Crystal; Symmetry; Case; Theory; Size of the change of volume for each F atom added [Å³]
tetragonal Y-Ni-Bi compound Y₅Ni₂Bi; I4/mcm; element: F; DFT (r2SCAN); 5.9
tetragonal La₅SbSe₄; I4/mmm; element: F; DFT (PBE); 6.4
orthorhombic Ir₂Y₃Er₄Po₂; Imm2; element: F; DFT (r2SCAN); 5.1
orthorhombic Er₇Si₂Po₂; Imm2; element: F; DFT (r2SCAN); 3.7
tetragonal Y-Mg-Cu-Bi compound Y₄MgCu₂Bi; I4/mcm; element: F; DFT (r2SCAN); 5.0